* amorphous As29In17Se54: r2SCAN+rVV10 (remark: a learned potential made the glass) density 4.943 g/cm³, modulus of elasticity 23.375 GPa, average number of nearest neighbors per atom 3.053, average bond length d_avg 2.582 angstrom, formation energy E_f -0.250 eV atom⁻¹
* amorphous In78Ga17Sn5 oxide: r2SCAN+rVV10 (remark: a learned potential made the glass) density 6.675 g/cm³, modulus of elasticity 109.382 GPa, average cation coordination number 5.529, average bond length d_avg 2.123 angstrom, formation energy E_f -1.817 eV atom⁻¹
* amorphous TaSrOx (Ta:Sr = 61:39): r2SCAN+rVV10 (remark: a learned potential made the glass) density 6.68 g/cm³
* amorphous Si68Y19La13 oxynitride with 29% N: a learned potential density 3.730 g/cm³, number density 74.279 atoms/nm³, average cation coordination number 4.882